Calculated properties

r²SCAN predicts that CaY4Ge4Te (Pmmn) has a density of 5.52 g/cm³, an energy above competing phases of 64 meV/atom, a cohesive energy of 4.74 eV/atom and a states at Fermi level of 0.39 per eV per atom.
vdW-DF-cx gives W2As3S4 (P312) a density of 6.18 g/cm³ and an energy above competing phases of 40 meV/atom.
r²SCAN predicts that barium aluminum tantalate (R-3m) has a density of 7.16 g/cm³, an energy above competing phases of 37 meV/atom and a cohesive energy of 6.51 eV/atom.
r²SCAN gives the erbium zinc silicide Er3Zn4Si4 (Immm) a density of 7.42 g/cm³, an energy above competing phases of 5 meV/atom and a states at Fermi level of 0.25 per eV per atom.